## hexagonal LaBr3 (space group P63/m)
GW (G0W0@PBE) results
calculated smallest valence-to-conduction band gap at the same k-point: 5.974 eV
experimental value: band gap 5.3 eV